r2SCAN+rVV10 predicts that the band of the O-H stretch of OH bonded to Hf (the 2nd highest in wavenumber of 3 such; one mode per cell) at the reacting site before the step Hf-O-H* + Ti(OMe)4 → Hf-O-Ti(OMe)3* + MeOH (earlier: HfCl4 binds at O-H and loses Cl as HCl, then H2O replaces the grafted group's Cl with OH, releasing HCl (three times)) on α-cristobalite SiO2(101) with a single-silanol density of 4.9 nm⁻² (1.6 nm² supercell) (remark: such values missed their lab check in r2SCAN+rVV10) has a harmonic wavenumber of 3852 cm-1, an anharmonic wavenumber (Morse estimate) of 3667 cm-1 and a harmonic wavenumber with D in place of H of 2806 cm-1.